{"compound": "NaTlGaI3", "space_group": "P2_1/m", "method": "r2SCAN+rVV10", "theoretical smallest valence-to-conduction band separation at the same k-point [eV]": 1.62, "theoretical Eg (with SOC) [eV]": 1.55}
{"compound": "C26H38Ge2N4", "space_group": "P-1", "method": "HSE06 hybrid DFT", "theoretical smallest valence-to-conduction band separation at the same k-point [eV]": 3.43, "theoretical Eg (with SOC) [eV]": 3.07}
{"compound": "Rb2PaCl4F2", "space_group": "C2/m", "method": "HSE06 hybrid DFT", "theoretical smallest valence-to-conduction band separation at the same k-point [eV]": 3.35}
{"compound": "LuGaTeO6", "space_group": "P312", "method": "HSE06 hybrid DFT", "theoretical smallest valence-to-conduction band separation at the same k-point [eV]": 5.24, "theoretical Eg (with SOC) [eV]": 5.05, "theoretical Eg^dir (with SOC) [eV]": 5.24}
{"compound": "Eu2PI", "space_group": "R-3m", "method": "HSE06 hybrid DFT", "theoretical smallest valence-to-conduction band separation at the same k-point [eV]": 0.88}
{"compound": "KNbS2", "space_group": "P6_3/mmc", "method": "GW (G₀W₀@r2SCAN)", "theoretical smallest valence-to-conduction band separation at the same k-point [eV]": 1.75, "Z factor at the valence band edge": 0.74, "CBM quasiparticle weight Z": 0.76, "theoretical Eg (with SOC) [eV]": 1.37, "theoretical Eg^dir (with SOC) [eV]": 1.69}
{"compound": "KYHgS3", "space_group": "Cmcm", "method": "HSE06 hybrid DFT", "theoretical smallest valence-to-conduction band separation at the same k-point [eV]": 2.89, "theoretical Eg (with SOC) [eV]": 2.86, "theoretical Eg^dir (with SOC) [eV]": 2.86}
{"compound": "Rb2YScTe4", "space_group": "P2/m", "method": "HSE06 hybrid DFT", "theoretical smallest valence-to-conduction band separation at the same k-point [eV]": 1.76, "theoretical Eg (with SOC) [eV]": 1.44, "theoretical Eg^dir (with SOC) [eV]": 1.44}
{"compound": "SrAg2GaF8", "space_group": "P2/m", "method": "HSE06 hybrid DFT", "theoretical smallest valence-to-conduction band separation at the same k-point [eV]": 0.88}
{"compound": "Ca2SbBr", "space_group": "C2/c", "method": "HSE06 hybrid DFT", "theoretical smallest valence-to-conduction band separation at the same k-point [eV]": 1.66, "theoretical Eg (with SOC) [eV]": 1.58, "theoretical Eg^dir (with SOC) [eV]": 1.58}
{"compound": "ZrS2Br12", "space_group": "R-3m", "method": "HSE06 hybrid DFT", "theoretical smallest valence-to-conduction band separation at the same k-point [eV]": 2.71, "theoretical Eg (with SOC) [eV]": 2.58}
{"compound": "C13H9ClO2", "space_group": "P-1", "method": "HSE06 hybrid DFT", "theoretical smallest valence-to-conduction band separation at the same k-point [eV]": 4.44, "theoretical Eg (with SOC) [eV]": 4.40}